First-principles data

hybrid DFT (HSE06) predicts that Cr-substituted wurtzite AlN (4.17% cation-site substitution) (no applied stress, one SQS realization with cell contents Al46Cr2N48) (remark: the same calculation in r2SCAN+rVV10 missed its lab check) has a high-frequency dielectric constant perpendicular to the c axis of 4.28 and an ε∞ (E ∥ c) of 4.48.
transition-state theory on HSE06-D3(BJ)//r²SCAN+rVV10 gives the reaction O-H* + Ru(tmm)(CO)3 → O-Ru(CO)3(tmm·H)* (Ru(tmm)(CO)3 = tricarbonyl(trimethylenemethane)ruthenium) at a full inhibitor layer of 1,3-dimethylimidazol-2-ylidene (bound by IMe + H* → C5H9N2*; 0.7 per nm²) on a-SiO2 (4.1 OH/nm²) (1.45 nm² surface unit cell, gas-phase pressure of 10 Pa) (remark: not checked against measurements; one patch of a glass that a learned potential made; the slab has a lower form; with estimated vibrations) an Arrhenius activation energy referenced to the adsorbed state at 250 °C of 1.24 eV, a log10 of the first-order rate constant for reaction of the adsorbed species, in s⁻¹, at 250 °C of 0.1, a log10 of the reverse rate constant in s⁻¹ at 250 °C of 3.2 and a log10 of the forward turnover frequency in s⁻¹ at 250 °C, neglecting the reverse reaction of -7.3.
r²SCAN+rVV10 gives a shorted capacitor of tetragonal (P4mm) BaTiO3 (001) between Pt(001) electrodes (17 cation planes thick, ending in BaO, fcc Pt strained to fit the film, abrupt single-domain model, at the interface that the polarization points toward) (remark: not checked against measurements) a N_contacts/A for Ba(film)–Pt(electrode) of 31.8 per nm², a minimum distance between Ba in the film and Pt in the electrode of 3.16 Å and an average Ba(film)–Pt(electrode) contact distance of 3.99 Å.
r²SCAN+rVV10 predicts that the reaction Si-H* + SiMe3(NMe2) → Si-SiMe3* + HNMe2 (SiMe3(NMe2) = (dimethylamino)trimethylsilane) on Si0.5Ge0.5(100)(2×1) at 1 ML H coverage (one H on each dimer atom) (1.22 nm² surface unit cell) (remark: this method missed its lab check on barriers; one random arrangement of the alloy) has an ETS − EIS, with the adsorbed state as initial state (IS) of 1.19 eV and an energy of the transition state with respect to the separated reactants of 0.73 eV.
HSE06 on r²SCAN+rVV10 geometries predicts that Mg-doped, O-deficient tetragonal ZrO2 (P42/nmc) with Mg on 3.12% of cation sites and compensating vacancies on 1.56% of O sites (coherent with the (001) plane of the polar phase at -2% biaxial strain, in its own most stable orientation, one SQS supercell (Zr31MgO63)) (remark: not checked against measurements) has a theoretical band gap (counting any defect levels) of 5.55 eV.
DD-PBE0 gives substitutional N on the O site in amorphous Ga-Zn-O (Ga:Zn = 2:1) (on a threefold-coordinated O site with Ga (1.81, 1.88 Å) and Zn (1.99 Å) neighbors in the pristine host) (remark: a learned potential made the glass; not checked against measurements, and a related check on crystals missed; one site in one model) an incorporation energy of ½N2 into the O vacancy (initial charge 0, final charge -1, Fermi energy at the CBM, negative if exothermic) of -0.77 eV and an incorporation energy of ½N2 into the O vacancy (initial charge +2, final charge -1, Fermi energy at the CBM, negative if exothermic) of -2.02 eV.
PBE0-D3(BJ)/SMD//B3LYP-D4 predicts that the aqueous cleavage of the B-O bond of B(OH)2-OSi(OH)3 (a cluster model of borosilicate glass) by H2O2 (keeping its O-O bond) (microsolvated by 3 extra waters, 1 mol/L etchant, associative route) (remark: this method missed its lab check) has a complexation free energy at 25 °C (reactant complex minus separated reactants) of 12.5 kJ/mol, a ΔG(INT1, adduct) at 25 °C relative to separated reactants of 41.5 kJ/mol, a relative free energy of the second transition structure (H transfer) at 25 °C, with the sum of the isolated reactants set to zero of 53.2 kJ/mol, a Gibbs energy ΔG of the 2nd intermediate (addition complex) relative to the infinitely separated reactants at 25 °C of 54.9 kJ/mol, a G_rel of the 3rd TS (B-O bond-breaking step, T = 25 °C, zero at isolated reactants) of 56.9 kJ/mol and a Gibbs energy ΔG of the post-reactive complex relative to the reactants at infinite separation (25 °C) of 21.3 kJ/mol.
LAK with a full core hole on r²SCAN geometries predicts that an O atom (neighbours Ga at 1.87 Å (which has 5 O), In at 2.08 Å (6 O), In at 2.14 Å (5 O); 2.56 Å from the defect) at an O vacancy (charge 0; the missing O was bonded to 3 In and 1 Zn; nearest metals In at 1.7 Å, In at 2.1 Å, Zn at 2.3 Å, In at 2.4 Å and Zn at 3.3 Å) in a-InGaZnO (In:Ga:Zn = 4:1:1) (remark: such values missed their lab check; a learned potential made the glass; it may ionize in a larger cell) has an O K-edge absorption onset shift relative to the same atom without the defect of -0.14 eV and a change in oxygen K-edge X-ray absorption centroid energy from that of the same atom without the defect of 0.09 eV.
DD-PBE0 on HSE06 geometries gives Na on Hf's site in monoclinic HfO2 [P21/c] (charge -2, spin 1/2, about C1 symmetry, nucleus: O with 1 O at 2.15 Å and 4 Hf at 2.19 to 2.31 Å, 2.15 Å from the atom with the most spin) (remark: this charge is never the stable one) a ¹⁷O isotropic hyperfine coupling constant of -65.3 MHz, a ¹⁷O dipolar hyperfine coupling T (A∥ = a_iso + 2T) of -45.5 MHz, a ¹⁷O NQCC of -4.22 MHz and a N↑ − N↓ in the atom's Voronoi cell of 0.274 electrons.
B2GP-PLYP-D3(BJ)//ωB97X-D3(BJ) predicts that the gas-phase dissociative ionization e⁻ + GeF4(PMe3) → GeF4⁺ + PMe3 + 2 e⁻ (remark: not checked against measurements) has a thermodynamic threshold (T = 0 K) of 15.81 eV.
HSE06 on r²SCAN geometries gives an O atom (bonded to 3 In and 1 Zn; 3.65 Å from the defect) at an O vacancy (charge +2; the missing O was bonded to 1 In and 2 Zn; nearest metals Zn at 2.2 Å, In at 2.6 Å, Zn at 2.9 Å, Zn at 3.2 Å and In at 3.2 Å) in a-InGaZnO (In:Ga:Zn = 3:1:2) (remark: such values missed their lab check; a learned potential made the glass) a C_Q (e²qQ/h) of ¹⁷O of 2.70 MHz.
DFT (r2SCAN) predicts that a Ga atom (bonded to 4 O; 3.94 Å from the defect) at interstitial H (charge -1; as H on metal; nearest metals Ga at 1.8 Å, In at 2.0 Å, Ga at 2.9 Å, In at 2.9 Å and In at 3.0 Å) in InGaZnO4 (amorphous) (remark: not checked against measurements; a learned potential made the glass; usually not the lowest form at this charge; without the cell's charged background, about 0.2 eV higher per unit of positive charge; with the core hole its sign may differ) has a Ga 1s XPS binding energy shift (initial-state approximation) referenced to the mean of all Ga sites in the defect-free film of 0.04 eV and an initial-state ΔBE(Ga 1s) vs. the same atom without the defect of -0.20 eV.
r²SCAN-D4//ωB97X-D3(BJ) predicts that the gas-phase dissociative ionization e⁻ + Et2O → CH3CHOCH2CH3 + H⁺ + 2 e⁻ (parent molecule: diethyl ether) has a thermodynamic threshold (T = 0 K) of 17.38 eV.
ωB97M-V//ωB97X-D3(BJ) gives OAc⁻ formation from gaseous Ru(OAc)2 by electron-induced ion-pair dissociation, leaving Ru(OAc)⁺ (remark: not checked against measurements) a thermodynamic threshold (T = 0 K) of 8.71 eV.
ωB97M-V//ωB97X-D3(BJ) predicts that the gas-phase dissociation AlCl(OtBu) → AlCl + OtBu (remark: not checked against measurements) has a BDE at 0 K of 2.71 eV.
r²SCAN ΔSCF on r²SCAN+rVV10 geometries gives a surface Ir atom (bonded to 5 O; 1.3 Å below the surface's top heavy atom; one of 6 alike) of bare (110) face of IrO2 (remark: its lab check passed, but had no case like this; the thin slab distorts) an Ir 4f7/2 CLS relative to the substrate component of -0.54 eV, an initial-state contribution to the Ir 4f7/2 core-level shift relative to the substrate peak of -0.52 eV and an Ir 4f7/2 final-state shift vs. the substrate line of -0.02 eV.
r²SCAN+rVV10 gives the reaction O-H* + AlCl3 → O-AlCl2* + HCl (first ligand exchange) on Si(100)-2×1 saturated with coadsorbed OH and H (one pair per dimer, all OH on one side of the row) (1.18 nm² surface cell) (remark: its k-points omit Γ, so the gap may be too wide) a slab HOMO energy vs. vacuum before reaction of -4.94 eV, an E_LUMO of the slab vs. vacuum (before the step) of -3.39 eV and a post-reaction HOMO level of the slab relative to E_vac (any gaseous by-product removed) of -5.84 eV.
r²SCAN on r²SCAN+rVV10 geometries predicts that a freestanding rutile-type TiO2 (P42/mnm) nanosheet with (100) faces and a thickness of 6 cation layers (+2% in-plane biaxial strain, unpassivated) (remark: not checked against measurements) has a surface formation energy (mean of both faces, relative to the equally strained crystal) of 0.86 J/m2 and an absolute vacuum-level difference between the two surfaces of 0.00 eV.
harmonic transition-state theory on optB88-vdW//rev-vdW-DF2 gives the reaction cyclo[C(CH)CHCHCHCHCH]* → cyclo[C(C)CHCHCHCHCH]* + H* on Mo(110) (remark: the same calculation in rev-vdW-DF2 missed its lab check on barriers) a log10 of the forward rate constant in s⁻¹ at 200 °C of 7.6, a log10 of the forward rate constant in s⁻¹ at 300 °C of 8.6, a log10 of the forward rate constant in s⁻¹ at 400 °C of 9.3 and a common logarithm of the rate constant of the back reaction in s⁻¹ per site, at 300 °C and unit coverages of 5.7.
r²SCAN on r²SCAN+rVV10 geometries predicts that a surface Ru atom (bonded to 9 Ru, and to N of the adsorbate; 0.1 Å above the adsorbate-free surface's top heavy atom) beside intact adsorbed BuNH2 on bare Ru(0001) slab (surface concentration Γ = 0.99 nm⁻²) has a ground-state Bader charge of Ru of 0.11 e and a q_Bader(Ru) with the core hole (hole charge included) of -0.18 e.
B2GP-PLYP-D3(BJ)//ωB97X-D3(BJ) gives gaseous SnF2 (name: tin difluoride) (remark: not checked against measurements) a vertical ionisation energy (VIE) of 11.37 eV, an adiabatic ionization energy of 11.13 eV, an EA (vertical) of 0.89 eV, an electron affinity (adiabatic) of 1.04 eV and a VDE (anion) of 1.15 eV.
r²SCAN-D4//ωB97X-D3(BJ) gives the gas-phase dissociative electron attachment e⁻ + RuH(PF3)3 → RuH(PF3)2⁻ + PF3 (remark: not checked against measurements) a thermodynamic threshold (T = 0 K) of -0.39 eV.
B2GP-PLYP-D3(BJ)//ωB97X-D3(BJ) predicts that the appearance of I⁺ from gaseous PO2I under electron impact (co-products: PO2 + 2 e⁻) (remark: not checked against measurements) has a thermodynamic threshold (T = 0 K) of 12.41 eV.
r²SCAN with HSE06 band edges gives substitutional arsenic on the oxygen site in α-Ga2O3 (remark: an unsure finite-size correction; the host's gap may be too narrow; this method missed its lab check) an ε(5+/4+) − Ev of 2.36 eV, an Ec − ε(5+/4+) of 2.28 eV, an ε(4+/3+) − Ev of 2.67 eV, an Ec − ε(4+/3+) of 1.97 eV, an ε(3+/+) − Ev of 2.81 eV and an Ec − ε(3+/+) of 1.83 eV.
B2GP-PLYP-D3(BJ)//ωB97X-D3(BJ) gives the gas-phase dissociative ionization e⁻ + GeMe2F2 → GeMe2F + F⁺ + 2 e⁻ (remark: not checked against measurements) a thermodynamic threshold (T = 0 K) of 23.09 eV.
ωB97X-D3(BJ) gives the TaBr4 + SiH3Br abstraction channel of the gas-phase TaBr5 + SiH3 reaction a Hirshfeld charge of Ta in the first product of 0.42 e, a r(Si–Br) for the bond formed in the second product of 2.21 Å, a BO_Mayer(Si–Br) of the new bond in product 2 of 1.13 and a Hirshfeld charge at the Si center of the second product of 0.31 e.
optB88-vdW//rev-vdW-DF2 gives CHCC(O)CCHCHC on the (111) surface of iridium (remark: the same calculation in rev-vdW-DF2 missed its lab check) a reaction energy to form it from the gases CH4, H2O and H2 of 7.79 eV.
HSE06 on r²SCAN geometries predicts that an In atom (bonded to 4 O; to 5 O without the defect; 2.45 Å from the defect) at an O vacancy holding one H (charge +1; as H on metal; the missing O was bonded to 2 In and 2 Zn; nearest metals Zn at 1.8 Å, Zn at 2.3 Å, In at 2.5 Å, In at 2.6 Å and Zn at 2.8 Å) in amorphous In-Zn-O with In:Zn = 1:3 (remark: such values missed their lab check, which had only other elements; a learned potential made the glass) has a C_Q(¹¹⁵In) of -160 MHz.
rev-vdW-DF2 predicts that SiCl3OC(CH3)(CHC(CH3)(O))* → acac* + SiCl3* on Co/Si-terminated CoSi(100) (acac: acetylacetonate) (remark: not checked against measurements; a lower, chelated state may have been missed) has a ΔE_rxn (species adsorbed separately) of -0.62 eV.
B2GP-PLYP-D3(BJ)//ωB97X-D3(BJ) predicts that the gas-phase dissociative ionization e⁻ + TaCl4(OPh) → TaCl4 + OPh⁺ + 2 e⁻ (remark: not checked against measurements) has a thermodynamic threshold (T = 0 K) of 12.07 eV.
ωB97X-D3(BJ) gives gaseous NiClBr⁺ (quartet, cation of: bromochloronickel) (remark: a ground state's spin is unsure) a zero-point energy of 0.049 eV.
DFT (r2SCAN) gives a free-standing 1.76 nm thick (111) film of Rh [Fm-3m] (8 atomic layers, with 8 F atoms/nm² adsorbed in an ordered layer on the top face) a vertical distance of fluorine above the slab's uppermost atom of 1.61 Å and a smallest F adatom–Rh nearest-neighbour separation of 2.09 Å.